- RhIn/α-Ga2O3 (0001) Schottky junction: r2SCAN with HSE06 band edges (remark: this method failed its lab check) electron barrier 1.98 eV, hole barrier 2.64 eV